(0001) face of α-quartz SiO2 with 9.7 geminal silanols per nm², after 0.7 OH per nm² were substituted by F, surface unit cell of 1.44 nm²; r²SCAN+rVV10; mean QTAIM (Bader) atomic charge in the starting surface, surface Si subsequently bonded to 1 added F 3.35 e; mean net atomic charge (Bader) after modification, surface Si with 1 added F neighbours 3.36 e; avg. Si-O back bond length, surface before modification, intact bonds, surface Si with 1 added F 1.620 Å; average length of the unbroken Si–O back bonds after surface modification, for surface Si atoms with 1 added F attached 1.610 Å
Mo (bcc) sigma-5 (210)[001] symmetric tilt boundary containing S, Γ = 1/0.89 atoms/nm²; DFT (r2SCAN) (remark: this method missed its lab check); ΔE_seg for the most stable segregation site, bulk Mo substitutional reference (negative = attractive) -2.70 eV
hydroxylated monoclinic HfO2(-111) with 2.3 terminal and 2.3 bridging OH/nm², reaction O-H* + Hf(OtBu)4 → O-Hf(OtBu)3* + tBuOH (first ligand exchange), surface cell area 1.31 nm²; ωB97M-V//r²SCAN+rVV10 (remark: r2SCAN+rVV10 missed its lab check on barriers; a higher saddle may lie on the way); overall kinetic barrier for reaction and desorption (largest cumulative climb between any state and a later one) 1.69 eV
low-density a-InGaZnO4 model with ρ = 4.75 g·cm⁻³, O atom (bonded to 2 In and 1 Zn; 3.98 Å from the defect) at an O vacancy (charge +2; the missing O was bonded to 2 In, 1 Ga and 1 Zn; nearest metals Ga at 2.1 Å, In at 2.2 Å, In at 2.7 Å, Zn at 2.9 Å and Ga at 3.1 Å); DFT (r2SCAN) (remark: such values missed their lab check; a learned potential made the glass; includes a lasting rearrangement of the glass); C_Q(¹⁷O) 5.09 MHz; asymmetry ηQ of the quadrupole coupling tensor 0.33
W_2 cluster on fluorinated α-Al2O3(0001) (15.3 bridging F/nm²), not reacted with the substrate; r²SCAN+rVV10 (remark: this method missed its lab check; the flat form isn't level); energy of the heaped or upright form less the flat-lying form 0.00 eV
4H-CSi, B(Si)-F(C) pair, polytype 4H, total charge Q = 0, local symmetry Cs; HSE06 at r²SCAN's lattice; average distance between the defect B atom and 3 neighboring C atoms 1.647 Å; F-Si bond distance at the defect site 1.633 Å
a-In2O3, In atom (bonded to 6 O at 2.03 to 2.32 Å), quenched sample no. 2, free of defects; DFT (r2SCAN) (remark: such values missed their lab check, which had only other elements; a learned potential made the glass); quadrupole coupling constant C_Q of ¹¹⁵In -260 MHz; asymmetry ηQ of the quadrupole coupling tensor 0.70
fluorinated hexagonal La2O3(0001), with 15.0 F per nm², band of the La-F stretch of F bonded to three La (one mode per cell), 1.2 nm² supercell; DFT-PBEsol (remark: one of several forms of this termination); mean length of the bonds involved in the stretch 2.411 Å
LuRu2Si2 (I4/mmm, tetragonal), cell and coordinates from the r²SCAN meta-GGA; PBEsol + Boltzmann transport with a constant mean free path (remark: the same calculation in r2SCAN missed its lab check); single-band carrier concentration at 295 K from the absolute value of the mean RH 4.32 ×10²² cm⁻³; μ_Hall/ℓ (T = 295 K, MFP ℓ in nm) 1.12 cm² V⁻¹ s⁻¹
the gas-phase reaction CHCCHO → CHCCO + H; optB88-vdW//PBE0-D3(BJ); reaction enthalpy at 298 K 337.3 kJ/mol
a-Si3N4 surface bearing 4.3 NH2 groups and 4.3 NH groups per nm², reaction [C5H7O2]* + HfCp(OMe)3 → OMe* + [C5H7O2]Hf(C5H5)(OMe)2 (HfCp(OMe)3 = (cyclopentadienyl)trimethoxohafnium) at a full inhibitor layer of acetylacetone (enol) (bound by Hacac + NH2* → C5H7O2* + NH3; 3.4 per nm²), less one molecule per cell,, 1.16 nm² surface unit cell; r²SCAN+rVV10 (remark: not checked against measurements; its edge-sharing tetrahedra may be unusually reactive; one patch of a glass that a learned potential made; the slab has a lower form); ΔE_rxn (separated reactants → adsorbed products) -1.85 eV; E(separated products) − E(separated reactants) -0.60 eV
polar orthorhombic O2Zr, Li(i) center, Δμi = 0 for all elements, relative to the elemental phases; hybrid DFT (HSE06) (remark: a lower state may be missing; not checked against measurements); formation energy with the Fermi level at midgap -0.70 eV; stable charge state q at midgap EF 1 e; defect formation energy of the +1 charge state for EF at the valence band edge -3.47 eV; defect formation energy of the 0 charge state for EF at the valence band edge 1.52 eV
N in an interstitial position at the (211) twin GB of C11b MoSi2, Γ = 1/0.85 atoms/nm²; DFT (r2SCAN) (remark: not checked against measurements); energy of the solute at its most stable segregation site minus that at an interstitial site in bulk MoSi2 -2.26 eV
a-AlF3, ligand transfer F* + Al(CH3)3 → CH3* + AlF(CH3)2, which hands CH3 to a top Al atom (originally bonded to 5 F), surface unit cell of 1.39 nm²; rev-vdW-DF2//r²SCAN+rVV10 (remark: not checked against measurements; one site of one small amorphous model); E_ads of the reactant prior to reaction (more negative = stronger binding) -0.94 eV; energy of reaction between the separated reactants and the separated products -0.29 eV; ΔE from separated reactants to adsorbed products, prior to desorption -1.37 eV; desorption energy (E_des) of the gas-phase product 1.08 eV
clean Si(001)-2×1 with a single Sb atom at the nearest non-bonded equivalent surface site, reaction SiH2Cl2(g) → SiHCl2* + H* (dissociative adsorption) at the two atoms of one dimer (bare Si and bare Si), surface cell area 2.36 nm²; r²SCAN+rVV10; d(Si–Si) at the TS (bond formed) 2.89 Å; transition-state interatomic distance of the H–Si bond made in the reaction 1.67 Å; R(Si-H) in the transition-state geometry, bond broken 1.61 Å; lower bound on the imaginary frequency of the transition state 90 cm⁻¹
transition state in the aqueous cleavage of the Si-H bond of SiH-H on an edge of a ten-atom cage cut from silicon and capped with H, as on a (100) face (a cluster model of silicon) by water, 3 further explicit waters, in pure water, direct path with no adduct; at this point: Si-O forms, Si-H breaks and 4 H transfers; ωB97M-V/SMD//B3LYP-D4; Wiberg bond index (WBI) for the Si-H bond to the departing group 0.40; IAO atomic charge at the Si centre 0.64 e; IAO atomic charge on the departing H atom -0.30 e; Wiberg bond index of the forming Si–O bond 0.63
a-InGaZnO (In:Ga:Zn = 4:2:3), Ga atom (bonded to 5 O; 3.45 Å from the defect) at an O vacancy holding two H (charge +2; as one H on metal and a hydroxyl; the missing O was bonded to 3 In; nearest metals In at 2.0 Å, In at 2.2 Å, In at 2.2 Å, Ga at 3.0 Å and Zn at 3.1 Å); DFT (r2SCAN) (remark: such values missed their lab check; a learned potential made the glass); NQCC C_Q for Ga-71 -8.6 MHz; asymmetry ηQ of the quadrupole coupling tensor 0.74
Ru(cyclo[CCH2CH2CHCHCH2CH2CH])(CO)3* on the Ru(0001) surface; r²SCAN+rVV10//rev-vdW-DF2 (remark: the same calculation in rev-vdW-DF2 missed its lab check; a ligand is bound by another atom than usual); formation energy (reference phases: Ru(s), CH4(g), H2O(g), H2(g)) 11.16 eV
clean Cu(111), surface Cu atom (bonded to 9 Cu, and to C of the adsorbate; 0.2 Å above the adsorbate-free surface's top heavy atom; one of 2 alike) beside the adsorbed product of the step Mo(CO)6 → Mo(CO)5* + CO*, surface coverage 1.14 nm⁻²; r²SCAN on r²SCAN+rVV10 geometries (remark: the product may have lower forms); Bader atomic charge q(Cu) in the electronic ground state 0.06 e; Bader atomic charge q(Cu) in the core-hole final state, hole charge counted 0.55 e
nitrogen substituting for oxygen in amorphous indium zinc oxide with In:Zn = 1:3, fourfold O site in the pristine host, with Zn at 2.02 Å and In at 2.11, 2.11 and 2.45 Å; HISS (remark: a learned potential made the glass; not checked against measurements, and a related check on crystals missed; one site in one model); E_CBM - E(+/-) 0.96 eV; E(+/-) - E_VBM 2.01 eV
polar Pca2₁ ZrO2 containing Gd on 6.25% of cation sites together with compensating O-site vacancies on 1.56% of O sites, fully relaxed, one Zr30Gd2O63 special quasirandom structure (SQS), single-domain, x_1 along the long axis and x_3 along P, with P referenced to fluorite; hybrid DFT (HSE06) (remark: not checked against measurements); elastic stiffness coefficient c44 (Voigt notation) 77 GPa; elastic stiffness coefficient c55 (Voigt notation) 70 GPa; elastic stiffness coefficient c66 (Voigt notation) 106 GPa
HfO4Si (I4_1/amd, tetragonal), H(i)-H(i) pair, charge -1, spin 1/2, about C2 symmetry, nucleus: O with 1 Si at 1.64 Å and 2 Hf at 2.12 to 2.31 Å, 1.98 Å from the atom with the most spin, mean of 2 alike; PBEsol on HSE06 geometries (remark: this charge is never the stable one); ¹⁷O A_iso -22.4 MHz; axial component of the ¹⁷O hyperfine tensor, (A∥ − A_iso)/2 -8.89 MHz; net unpaired spin inside the atomic Voronoi polyhedron 0.051 electrons
O segregant at the N-terminated Ir(111)/WC-type TaN(0001) coincidence interface, area per solute 1.02 nm², supercell with 16:13 surface cells, rotation angle 13.9°, in-plane strains in TaN of 2.7% and 2.7%; DFT-PBEsol (remark: not checked against measurements; an idealized interface, with no sites tried inside the TaN); ΔE_seg for the most stable segregation site, bulk Ir substitutional reference (negative = attractive) -2.41 eV
gas-phase dissociative ionization e⁻ + AsH(OMe) → AsH⁺ + OCH3 + 2 e⁻; CCSD(T)//ωB97X-D3(BJ) (remark: not checked against measurements); reaction threshold energy from thermochemistry at 0 K 12.34 eV